{"formula": "rhombohedral C1 N1 Na1 O1", "sg": "R-3", "xc": "rev-vdW-DF2", "average volume per atom [Å³/atom]": 17.8}
{"formula": "Hf2SnS5Te", "sg": "P3m1", "xc": "r²SCAN+D3(BJ)", "a-axis length [Å]": 3.683, "lattice constant c [Å]": 18.18, "calculated density [g cm⁻³]": 5.935, "nearest-neighbor distance averaged over all atoms [Å]": 2.584, "min. S–1NN distance [Å]": 2.508, "longest S bond length in the first coordination shell [Å]": 2.577}
{"formula": "rhombohedral BaLi4As2 (barium lithium arsenide)", "sg": "R-3m", "xc": "r2SCAN", "average volume per atom [Å³/atom]": 20.6}
{"formula": "orthorhombic intermetallic Au5In2", "sg": "Cccm", "xc": "r²SCAN-L", "DOS within ~0.4 eV of EF [states/eV per atom]": 0.314}
{"formula": "tetragonal CrO (chromium oxide)", "sg": "P42/mmc", "case": "(001) plane strained biaxially by -0.8%", "xc": "TASK", "calculated band gap [eV]": 1.94}
{"formula": "orthorhombic intermetallic SrMg2Pd", "sg": "Cmcm", "xc": "LDA", "DOS within ~0.2 eV of EF [states/eV per atom]": 0.597}
{"formula": "rhombohedral Ti3Nb2V2N7 (titanium niobium vanadium nitride)", "sg": "R3m", "xc": "r2SCAN", "average volume per atom [Å³/atom]": 9.6}
{"formula": "Ti2HfC", "sg": "P63/mmc", "xc": "PBEsol", "DOS within ~0.2 eV of EF [states/eV per atom]": 0.632, "Hill shear modulus [GPa]": 68.32, "polycrystalline Young's modulus (Hill) [GPa]": 176.1, "elastic stiffness constant C11 [GPa]": 274.3, "elastic stiffness constant C12 [GPa]": 112.4, "elastic stiffness constant C13 [GPa]": 67.03}
{"formula": "orthorhombic intermetallic Y2TaCo2", "sg": "Immm", "case": "(001) plane strained biaxially by -3%", "xc": "r2SCAN", "a-axis length [Å]": 3.697, "lattice parameter b [Å]": 5.320, "lattice constant c [Å]": 9.446, "calculated density [g cm⁻³]": 8.521, "nearest-neighbor distance averaged over all atoms [Å]": 2.529, "min. Ta–1NN distance [Å]": 2.415}
{"formula": "SrRh6Sn3Bi", "sg": "P-6m2", "xc": "PET-OMAD-S (machine-learned potential)", "formation energy from the elements [eV/atom]": -0.40}
{"formula": "orthorhombic intermetallic Ti2Ta3Hf3", "sg": "Immm", "xc": "r2SCAN", "DOS within ~0.2 eV of EF [states/eV per atom]": 1.744}
{"formula": "tetragonal Ge1 O8 Ti2 Zr1", "sg": "P422", "case": "constrained to the HfZrTi2O8 lattice", "xc": "r2SCAN", "nearest-neighbor distance averaged over all atoms [Å]": 1.939, "⟨dNN⟩ (Ge site, 8-fold coordination) [Å]": 2.139}